{"formula": "Be₄CdTe₅", "sg": "Imm2", "xc": "r2SCAN+rVV10", "modulus of rigidity (G) [GPa]": 33, "modulus of elasticity in tension [GPa]": 84}
{"formula": "Bi₄AlMn₄", "sg": "I4/m", "xc": "r2SCAN", "modulus of rigidity (G) [GPa]": 16, "modulus of elasticity in tension [GPa]": 43}
{"formula": "CoMgSi", "sg": "Pnma", "xc": "r2SCAN", "modulus of rigidity (G) [GPa]": 66, "modulus of elasticity in tension [GPa]": 169}
{"formula": "V₂Mg₃O₈", "sg": "P2₁/c", "xc": "r2SCAN+U", "modulus of rigidity (G) [GPa]": 36, "modulus of elasticity in tension [GPa]": 92}
{"formula": "Hf₁₆Li₈N₂₁", "sg": "C2/m", "xc": "r2SCAN", "modulus of rigidity (G) [GPa]": 155, "modulus of elasticity in tension [GPa]": 371}
{"formula": "TaGa₂CuN₄", "sg": "Pmn2₁", "xc": "r2SCAN", "modulus of rigidity (G) [GPa]": 69, "modulus of elasticity in tension [GPa]": 182}
{"formula": "MoLa₃N₅", "sg": "I4/mcm", "xc": "r2SCAN", "modulus of rigidity (G) [GPa]": 67, "modulus of elasticity in tension [GPa]": 170}
{"formula": "Pb2ThO4", "sg": "I4/mmm", "xc": "r2SCAN+U", "modulus of rigidity (G) [GPa]": 28, "modulus of elasticity in tension [GPa]": 68}
{"formula": "ZnW2O6", "sg": "Pmn21", "xc": "r2SCAN+U", "modulus of rigidity (G) [GPa]": 74, "modulus of elasticity in tension [GPa]": 191}
{"formula": "Ti24N31", "sg": "C2/m", "xc": "r2SCAN", "modulus of rigidity (G) [GPa]": 134, "modulus of elasticity in tension [GPa]": 313}
{"formula": "FeAsO₄", "sg": "P-1", "xc": "r2SCAN+U+rVV10", "modulus of rigidity (G) [GPa]": 29, "modulus of elasticity in tension [GPa]": 69}
{"formula": "MgLu₂SiO₆", "sg": "P2₁/c", "xc": "r2SCAN", "modulus of rigidity (G) [GPa]": 118, "modulus of elasticity in tension [GPa]": 295}